formula	space group	functional	net magnetization [μB/atom]
hexagonal C2 Ga1 S1 Y4	No. 187	r2SCAN	0.04